* Cs2CdSeSO6 (space group R-3m), R-3m order with 0% unlike pairs: PBEsol formation enthalpy -1.48 eV per atom
* PbGeCSe (space group R3m): LDA formation enthalpy 0.37 eV per atom
* HfTaNbC3 (space group P-3m1), P-3m1 order with 0% unlike pairs: PBE formation enthalpy -0.77 eV per atom
* spinel ZnAl2S4: WC formation enthalpy -1.09 eV per atom
* SrPbZr2O6 (space group Pmm2): TPSS (remark: doubtful: it includes the strain energy of another functional's geometry) formation enthalpy -2.94 eV per atom
* Sr2ZrTiO6 (space group P4/mmm): PW91 (remark: doubtful: it includes the strain energy of another functional's geometry) formation enthalpy -3.38 eV per atom
* SnSi9 (space group I-4): AM05 (remark: doubtful: it includes the strain energy of another functional's geometry) formation enthalpy 0.04 eV per atom
* LaAl2 (space group P6/mmm): r²SCAN formation enthalpy -0.50 eV per atom; vs lab value: LaAl2 (cubic, Fd-3m): formation enthalpy = -151 kJ/mol (298 K)
* Sn2Ge6Se5Te3 (space group Pm): LDA (remark: doubtful: it includes the strain energy of another functional's geometry) formation enthalpy -0.14 eV per atom
* LiY3Pd2Mg2 (space group R-3m): PBE formation enthalpy -0.30 eV per atom
* AuAg3 (space group P6_3/mmc): PBE+D3(BJ) formation enthalpy -0.04 eV per atom
* PtCoSi (space group F-43m): PBEsol formation enthalpy -0.13 eV per atom